{"formula": "Mn3Ga", "sg": "P63/mmc", "case": "(10-10) surface, 8.8 Å film", "xc": "HSE12s", "remark": "not the ground state; doubtful", "WF [eV]": 4.50}
{"formula": "C2F3Sc4", "case": "P-on-C substitution in a sheet, on 1 of 8 sublattice sites", "xc": "r2SCAN meta-GGA", "remark": "doubtful", "WF [eV]": 3.57}
{"formula": "(001) Co7Nb2 surface", "sg": "C2/m, No. 12", "case": "t_film = 11.7 Å", "xc": "HSE06 hybrid DFT", "remark": "doubtful: the cells may be in different spin or electronic states, so their differences needn't come from the stated change", "WF [eV]": 4.57}
{"formula": "(11-20) C2Nb4SSn surface", "sg": "P-6m2, No. 187", "case": "t_film = 8.1 Å", "xc": "HISS", "WF [eV]": 3.91}
{"formula": "Al6Cu3Sr2", "case": "(10-10) film, thickness: approx. 13 Å, indexing: ordered cell", "xc": "HSE06 hybrid DFT", "remark": "doubtful", "WF [eV]": 2.93}
{"formula": "(101) FeTa5 surface", "sg": "P4/mmm, No. 123", "case": "t_film = 6.0 Å", "xc": "DFT (PBEsol)", "WF [eV]": 3.74}
{"formula": "(10-10) As2Cs5Cu surface", "sg": "R-3m, No. 166", "case": "t_film = 5.3 Å", "xc": "r2SCAN+D3(BJ)-ATM", "WF [eV]": 1.46}
{"formula": "(010) CuSc3 surface", "sg": "Pnma, No. 62", "case": "t_film = 4.3 Å", "xc": "EV93", "WF [eV]": 2.74}
{"formula": "IrRhZnGa", "sg": "F-43m", "case": "(110) surface, 6.3 Å film", "xc": "r2SCAN+SOC", "WF [eV]": 4.84}
{"formula": "PtSe3TeV", "case": "I-on-Se substitution (site 3 of 3) in a sheet, 16.7% I doping", "xc": "WC", "WF [eV]": 4.80}
{"formula": "(11-20) AuNiPdSn2 surface", "sg": "P3m1, No. 156", "case": "t_film = 6.5 Å", "xc": "HSE06 hybrid DFT", "WF [eV]": 4.52}
{"formula": "Ba2CuO4", "sg": "I4/mmm", "case": "(001) surface, 6.4 Å film", "xc": "HSE06 hybrid DFT", "remark": "doubtful", "WF [eV]": 3.58}